First-principles data

Calculations on Hf$_{2}$FeCo in P4/mmm with DFT-r2SCAN yield a site moments (Hf) of -0.27 μB, a site moments (Fe) of 1.18 μB and a site moments (Co) of 1.28 μB.
With r²SCAN+U, we obtain for spinel MnFe$_{2}$O$_{4}$ a site moments (Mn) of -3.93 μB, a site moments (Fe) of 3.99 μB and a site moments (O) of 0.26 μB. Experimentally, it has an ordered moment of 4.6 μB (spinel, for Mn, 4.2 K, tetrahedral A site, neutron diffraction) and an ordered moment of 3.78 μB (spinel, for Fe, 300 K, octahedral B site, neutron diffraction).
With DFT-r2SCAN, we obtain for GdPd$_{2}$Si in Pnma a site moments (Gd) of 7.08 μB.
Calculations on K$_{2}$Pu$_{2}$Cl$_{7}$ in Cmmm with r²SCAN+U yield a site moments (Pu) of 5.17 μB.
Calculations on K$_{3}$VF$_{6}$ in C2/m with r²SCAN+U yield a site moments (V) of 1.54 μB.
Calculations on Co$_{2}$Ni$_{2}$Pt in C2/m with DFT-r2SCAN yield a site moments (Co) of 2.07 μB, a site moments (Ni) of 0.83 μB and a site moments (Pt) of 0.37 μB.
Calculations on Eu$_{4}$AsS$_{3}$ in I4/mmm with r²SCAN+rVV10 yield a site moments (As) of -0.16 μB.
With r²SCAN+rVV10, we obtain for Np(HF$_{2}$)F$_{4}$ in C2/m a site moments (Np) of 1.74 μB.
Calculations on La$_{4}$RhO$_{7}$ in C2/m with DFT-r2SCAN yield a site moments (Rh) of 0.60 μB.
Calculations on FeCo2Ni in I-4m2 with DFT-r2SCAN yield a site moments (Fe) of 2.94 μB and a site moments (Ni) of 0.67 μB.
With r²SCAN+U, we obtain for Pb$_{8}$MnFe$_{2}$F$_{24}$ in P2$_{1}$/c a site moments (Mn) of -4.18 μB and a site moments (Fe) of 4.06 μB.
Calculations on Ba3CaRh2O9 in C2/c with DFT-r2SCAN yield a site moments (Rh) of 0.88 μB.
With DFT-r2SCAN, we obtain for Ba$_{6}$AgAs in P-31c a site moments (Ag) of -0.09 μB.
With DFT-r2SCAN, we obtain for Fe2Pd9In in P4/mmm a site moments (Fe) of 3.55 μB.
With DFT-r2SCAN, we obtain for YbNiC$_{2}$ in Amm2 a site moments (Yb) of 0.33 μB and a site moments (Ni) of 0.03 μB.
Calculations on V4Fe in C2/m with DFT-r2SCAN yield a site moments (Fe) of -1.69 μB.
With DFT-r2SCAN, we obtain for Ba$_{2}$MgReO$_{6}$ in Fm-3m a site moments (Re) of 0.47 μB.
Calculations on monoclinic strontium yttrium plutonium nitride (Sr3Y2PuN6) in C2/m with DFT-r2SCAN yield a site moments (Pu) of 2.47 μB.
Calculations on Ni$_{5}$RhGa$_{2}$ in Pbam with DFT-r2SCAN yield a site moments (Rh) of 0.30 μB.
Calculations on MnPdRhO$_{6}$ in P-31c with DFT-r2SCAN yield a site moments (Mn) of 2.48 μB, a site moments (Rh) of -0.41 μB and a site moments (O) of -0.05 μB.
Calculations on Ba$_{3}$YFe$_{2}$O$_{8}$ in P-3m1 with r²SCAN+U yield a site moments (Y) of 0.03 μB and a site moments (Fe) of 3.47 μB.
With r²SCAN+rVV10, we obtain for C$_{18}$H$_{26}$CuN$_{4}$O$_{4}$ in P-1 a site moments (Cu) of 0.65 μB.
Calculations on RbPuSnBr6 in P312 with r²SCAN+U yield a site moments (Pu) of 4.81 μB.
With DFT-r2SCAN, we obtain for Mn$_{4}$GaGeC$_{2}$ in P-6m2 a site moments (Ge) of -0.08 μB.